Computed values

We ran Meep, on r2SCAN+rVV10 with the gap of HSE06 on Na2PtTe2 (Cmc21) and found that its wire-grid polarization extinction ratio (PER) at 365 nm is 21.4 dB and its TM transmittance of the wire grid at 365 nm is 68 %.
When Ta2CN (P4/mmm) is calculated with Meep, on r2SCAN, the wire-grid polarization extinction ratio (PER) at 365 nm is 11.6 dB and the TM transmittance of the wire grid at 365 nm is 56 %.
When V2NH (R-3m) is calculated with Meep, on r2SCAN, the wire-grid polarization extinction ratio (PER) at 365 nm is 35.2 dB and the TM transmittance of the wire grid at 365 nm is 70 %.
We ran Meep, on r2SCAN on SrRh2P2 (I4/mmm) and found that its wire-grid polarization extinction ratio (PER) at 365 nm is 21.6 dB and its TM transmittance of the wire grid at 365 nm is 66 %.